ωB97M-V/SMD//B3LYP-D4 gives the third transition state in the aqueous oxidation of the Si-Si bond of Si(SiH3)F2-SiH3 (a cluster model of silicon) by H2O2 (1 further explicit water, etchant at 1 mol/L, multistep oxidation; at this point: Si-O forms, Si-Si breaks, O-O breaks and H transfer) (remark: a structure keeps a stray imaginary mode) a Wiberg bond index (WBI) for the Si-Si bond to the departing group of 0.81, a q_IAO(central Si) of 1.23 e and an IAO partial charge of the leaving silicon atom of 0.33 e.

ωB97M-V/SMD//B3LYP-D4 gives the first transition state in the aqueous oxidation of the Si-Si bond of SiH(OH)-Si on an edge of a ten-atom cage cut from silicon and capped with H, as on a (100) face (a cluster model of silicon) by H2O2 with HCl (3 further explicit waters, etchant at 1 mol/L, its parts already together, multistep oxidation; at this point: Si-O forms and H transfer) a Wiberg bond index (WBI) for the Si-Si bond to the departing group of 0.94, a q_IAO(central Si) of 0.63 e, an IAO partial charge of the leaving silicon atom of 0.02 e and a bond order (Wiberg) of the nascent Si–O bond of 0.40.

ωB97M-V/SMD//B3LYP-D4 predicts that the third transition state in the aqueous cleavage of the Si-Si bond of SiF3-SiH2PH2 (a cluster model of phosphorus-doped silicon) by HF2⁻ (3 further explicit waters, etchant at 1 mol/L, associative path; at this point: Si-Si breaks) has a Wiberg bond index (WBI) for the Si-Si bond to the departing group of 0.10, a q_IAO(central Si) of 2.06 e and an IAO partial charge of the leaving silicon atom of -0.20 e.

ωB97M-V/SMD//B3LYP-D4 predicts that the second transition state in the aqueous oxidation of the Si-Si bond of SiH2-SiH2 in the ring SiH2(SiH2)4 (a cluster model of amorphous silicon) by H2O2 (3 further explicit waters, etchant at 1 mol/L, multistep oxidation; at this point: Si-O forms, Si-Si breaks, O-O breaks and H transfer) has a Wiberg bond index (WBI) for the Si-Si bond to the departing group of 0.73, a q_IAO(central Si) of 0.52 e and an IAO partial charge of the leaving silicon atom of 0.18 e.

ωB97M-V/SMD//B3LYP-D4 gives the intermediate in the aqueous oxidation of the Si-Si bond of Si(OH)-Si at a corner of a ten-atom cage cut from silicon and capped with H, as on a (111) face (a cluster model of silicon) by H2O2 with HF (3 further explicit waters, etchant at 1 mol/L, its parts already together, multistep oxidation; at this point: adduct) a Wiberg bond index (WBI) for the Si-Si bond to the departing group of 0.94, a q_IAO(central Si) of 0.68 e and an IAO partial charge of the leaving silicon atom of 0.20 e.

ωB97M-V/SMD//B3LYP-D4 gives the first intermediate in the aqueous oxidation of the Si-Si bond of Si(SiH3)3-SiH3 (a cluster model of silicon) by H2O2 with HF (3 further explicit waters, etchant at 1 mol/L, its parts already together, multistep oxidation; at this point: with the bond whole) a Wiberg bond index (WBI) for the Si-Si bond to the departing group of 0.76, a q_IAO(central Si) of -0.28 e and an IAO partial charge of the leaving silicon atom of 0.75 e.

ωB97M-V/SMD//B3LYP-D4 gives the second transition state in the aqueous oxidation of the Si-Si bond of SiH(SiH3)2-SiH3 (a cluster model of silicon) by H2O2 (2 further explicit waters, etchant at 1 mol/L, multistep oxidation; at this point: Si-O forms, Si-Si breaks, O-O breaks and H transfer) a Wiberg bond index (WBI) for the Si-Si bond to the departing group of 0.75, a q_IAO(central Si) of -0.01 e, an IAO partial charge of the leaving silicon atom of 0.67 e and a bond order (Wiberg) of the nascent Si–O bond of 0.14.

ωB97M-V/SMD//B3LYP-D4 gives the first intermediate in the aqueous oxidation of the Si-Si bond of SiHF-Si on an edge of a ten-atom cage cut from silicon and capped with H, as on a (100) face (a cluster model of silicon) by H2O2 with F⁻ (3 further explicit waters, etchant at 1 mol/L, its parts already together, multistep oxidation; at this point: adduct) a Wiberg bond index (WBI) for the Si-Si bond to the departing group of 0.96, a q_IAO(central Si) of 0.77 e, an IAO partial charge of the leaving silicon atom of 0.02 e and a Si-O WBO (newly formed bond) of 0.17.